| crystal | symmetry | system | functional | remark | effective mass of electrons [mₑ] |
|---|---|---|---|---|---|
| TiZrSrBaO6 | F-43m | +4.5% [001] uniaxial strain, lateral dimensions fixed | rev-vdW-DF2 | - | 0.63 |
| C2N2 | Pbca | - | HSE06+D3 | doubtful: the cell may not be fully relaxed | 2.16 |